DFT results

| formula | symmetry | functional | result |
|---|---|---|---|
| C2H6Cl3O2Ta | P-1 | r2SCAN + SOC | VB spin splitting 0.00 meV; valence-band linear Rashba/Dresselhaus spin-splitting coefficient 0.00 eV Å; CB spin splitting 0.00 meV; conduction-band spin-splitting constant α 0.00 eV Å |
| Bi(SeO3)Cl | P212121 | r2SCAN + SOC | VB spin splitting 0.00 meV; CB spin splitting 120 meV |
| C4H18CaCl2O8 | C2/c | r2SCAN + SOC | VB spin splitting 0.00 meV; valence-band linear Rashba/Dresselhaus spin-splitting coefficient 0.00 eV Å; CB spin splitting 0.00 meV; conduction-band spin-splitting constant α 0.00 eV Å |
| C10H9NO3 | P-1 | r2SCAN + SOC | VB spin splitting 0.00 meV; valence-band linear Rashba/Dresselhaus spin-splitting coefficient 0.00 eV Å; CB spin splitting 0.00 meV; conduction-band spin-splitting constant α 0.00 eV Å |
| Cs2Sn2O3 | Pnma | r2SCAN + SOC | VB spin splitting 0.00 meV; valence-band linear Rashba/Dresselhaus spin-splitting coefficient 0.00 eV Å; CB spin splitting 0.00 meV; conduction-band spin-splitting constant α 0.00 eV Å |
| HfAt2O7 | Cmcm | r2SCAN + SOC | VB spin splitting 0.00 meV; valence-band linear Rashba/Dresselhaus spin-splitting coefficient 0.00 eV Å; CB spin splitting 0.00 meV; conduction-band spin-splitting constant α 0.00 eV Å |
| Ba2Sc2O5 | C2/c | r2SCAN + SOC | VB spin splitting 0.00 meV; valence-band linear Rashba/Dresselhaus spin-splitting coefficient 0.00 eV Å; CB spin splitting 0.00 meV; conduction-band spin-splitting constant α 0.00 eV Å |
| SrCd3O4 | Cmmm | r2SCAN + SOC | VB spin splitting 0.00 meV; valence-band linear Rashba/Dresselhaus spin-splitting coefficient 0.00 eV Å; CB spin splitting 0.00 meV; conduction-band spin-splitting constant α 0.00 eV Å |
| SrCa3Ge2 | Pmc21 | r2SCAN + SOC | VB spin splitting 6 meV; valence-band linear Rashba/Dresselhaus spin-splitting coefficient 0.14 eV Å; CB spin splitting 0.00 meV |
| C4H2O4 | P21/m | r2SCAN + SOC | VB spin splitting 0.00 meV; valence-band linear Rashba/Dresselhaus spin-splitting coefficient 0.00 eV Å; CB spin splitting 0.00 meV; conduction-band spin-splitting constant α 0.00 eV Å |
| pyrochlore Pb2Ir2O7 | - | r2SCAN + SOC | VB spin splitting 0.00 meV; valence-band linear Rashba/Dresselhaus spin-splitting coefficient 0.00 eV Å; CB spin splitting 0.00 meV; conduction-band spin-splitting constant α 0.00 eV Å |
| Na3LiZr2O6 | C2/m | r2SCAN + SOC | VB spin splitting 0.00 meV; valence-band linear Rashba/Dresselhaus spin-splitting coefficient 0.00 eV Å; CB spin splitting 0.00 meV; conduction-band spin-splitting constant α 0.00 eV Å |
| CH8N3O3P | P21 | r2SCAN + SOC | VB spin splitting 0.00 meV; CB spin splitting 0.00 meV |
| Li3(SO3)(OH) | P21/m | r2SCAN + SOC | VB spin splitting 0.00 meV; valence-band linear Rashba/Dresselhaus spin-splitting coefficient 0.00 eV Å; CB spin splitting 0.00 meV; conduction-band spin-splitting constant α 0.00 eV Å |
| C16H9NO6 | Pc | r2SCAN + SOC | VB spin splitting 0.00 meV; CB spin splitting 0.00 meV |
| Rb2PbHfTe4 | P2/m | r2SCAN + SOC | VB spin splitting 0.00 meV; valence-band linear Rashba/Dresselhaus spin-splitting coefficient 0.00 eV Å; CB spin splitting 0.00 meV; conduction-band spin-splitting constant α 0.00 eV Å |
| InAsO4 | I41/a | r2SCAN + SOC | VB spin splitting 0.00 meV; valence-band linear Rashba/Dresselhaus spin-splitting coefficient 0.00 eV Å; CB spin splitting 0.00 meV; conduction-band spin-splitting constant α 0.00 eV Å |
| SrTl2Po2 | R-3m | r2SCAN + SOC | VB spin splitting 0.00 meV; valence-band linear Rashba/Dresselhaus spin-splitting coefficient 0.00 eV Å; CB spin splitting 0.00 meV; conduction-band spin-splitting constant α 0.00 eV Å |
| zirconium phosphate sulfate (Zr2(PO4)2(SO4)) | Pc | r2SCAN + SOC | VB spin splitting 0.00 meV; CB spin splitting 8 meV |
| BaAg2SeS | I4cm | r2SCAN + SOC | VB spin splitting 30 meV; CB spin splitting 0.00 meV; conduction-band spin-splitting constant α 0.18 eV Å |
| CaCuN | P42/mmc | r2SCAN + SOC | VB spin splitting 0.00 meV; valence-band linear Rashba/Dresselhaus spin-splitting coefficient 0.00 eV Å; CB spin splitting 0.00 meV; conduction-band spin-splitting constant α 0.00 eV Å |
| FrHCl6 | C2/m | r2SCAN + SOC | VB spin splitting 0.00 meV; valence-band linear Rashba/Dresselhaus spin-splitting coefficient 0.00 eV Å; CB spin splitting 0.00 meV; conduction-band spin-splitting constant α 0.00 eV Å |
| C13H13NO2S | P-1 | r2SCAN + SOC | VB spin splitting 0.00 meV; valence-band linear Rashba/Dresselhaus spin-splitting coefficient 0.00 eV Å; CB spin splitting 0.00 meV; conduction-band spin-splitting constant α 0.00 eV Å |
| LiInRh4O8 | F-43m | r2SCAN + SOC | VB spin splitting 3 meV; CB spin splitting 0.00 meV |